{"formula": "LiCaPaF8", "sg": "I-4", "xc": "DFT-r2SCAN", "average atomic basin volume of lithium from Bader analysis [Å³]": 3.2, "average atomic basin volume of calcium from Bader analysis [Å³]": 11.4, "average atomic basin volume of protactinium from Bader analysis [Å³]": 14.3, "average atomic basin volume of fluorine from Bader analysis [Å³]": 15.2}
{"formula": "Al1 B4 Hf1", "sg": "Immm", "xc": "DFT-r2SCAN", "average atomic basin volume of hafnium from Bader analysis [Å³]": 11.4, "average atomic basin volume of aluminum from Bader analysis [Å³]": 5.3, "average atomic basin volume of boron from Bader analysis [Å³]": 9.9}
{"formula": "Fe1 I4 Li1", "sg": "P-42c", "xc": "r²SCAN+U+rVV10", "average atomic basin volume of lithium from Bader analysis [Å³]": 4.1, "average atomic basin volume of iron from Bader analysis [Å³]": 14.3, "average atomic basin volume of iodine from Bader analysis [Å³]": 52.2}
{"formula": "Cu1 In4 Pd15", "sg": "P4/mmm", "xc": "DFT-r2SCAN", "average atomic basin volume of palladium from Bader analysis [Å³]": 16.2, "average atomic basin volume of copper from Bader analysis [Å³]": 11.4, "average atomic basin volume of indium from Bader analysis [Å³]": 14.5}
{"formula": "Ga1 Hf2 Ru3", "sg": "P4/mmm", "xc": "DFT-r2SCAN", "average atomic basin volume of hafnium from Bader analysis [Å³]": 12.4, "average atomic basin volume of ruthenium from Bader analysis [Å³]": 19.1, "average atomic basin volume of gallium from Bader analysis [Å³]": 12.3}
{"formula": "Fe2 Ir3 Rh1", "sg": "Cmcm", "xc": "DFT-r2SCAN", "average atomic basin volume of iron from Bader analysis [Å³]": 9.9, "average atomic basin volume of rhodium from Bader analysis [Å³]": 14.5, "average atomic basin volume of iridium from Bader analysis [Å³]": 15.7}
{"formula": "Au2 Na3 Sn4", "sg": "C2/m", "xc": "DFT-r2SCAN", "average atomic basin volume of sodium from Bader analysis [Å³]": 9.6, "average atomic basin volume of gold from Bader analysis [Å³]": 34.0, "average atomic basin volume of tin from Bader analysis [Å³]": 31.9}
{"formula": "Au2 B2 S3 Se1", "sg": "C2", "xc": "DFT-r2SCAN", "average atomic basin volume of gold from Bader analysis [Å³]": 21.3, "average atomic basin volume of boron from Bader analysis [Å³]": 4.8, "average atomic basin volume of selenium from Bader analysis [Å³]": 21.6, "average atomic basin volume of sulfur from Bader analysis [Å³]": 20.0}
{"formula": "Rb2KCeCl6", "sg": "P21/c", "xc": "r²SCAN+U", "average atomic basin volume of rubidium from Bader analysis [Å³]": 29.8, "average atomic basin volume of potassium from Bader analysis [Å³]": 21.3, "average atomic basin volume of cerium from Bader analysis [Å³]": 20.0, "average atomic basin volume of chlorine from Bader analysis [Å³]": 38.6}
{"formula": "C3 Hf2 Nb1", "sg": "Pnma", "xc": "DFT-r2SCAN", "average atomic basin volume of hafnium from Bader analysis [Å³]": 10.8, "average atomic basin volume of niobium from Bader analysis [Å³]": 11.3, "average atomic basin volume of carbon from Bader analysis [Å³]": 13.1}
{"formula": "Ba1 Pd5 Si2", "sg": "Immm", "xc": "DFT-r2SCAN", "average atomic basin volume of barium from Bader analysis [Å³]": 24.2, "average atomic basin volume of palladium from Bader analysis [Å³]": 19.0, "average atomic basin volume of silicon from Bader analysis [Å³]": 12.5}
{"formula": "Ag4 In1 Zn8", "sg": "Pmm2", "xc": "DFT-r2SCAN", "average atomic basin volume of silver from Bader analysis [Å³]": 18.1, "average atomic basin volume of zinc from Bader analysis [Å³]": 14.5, "average atomic basin volume of indium from Bader analysis [Å³]": 23.9}